compound  space group  case  method  surface energy [J m⁻²]
iridarsenite (IrAs$_{2}$)  #14  (001) surface, slab thickness = 11.4 Å  SevenNet-0 (machine-learned potential)  0.88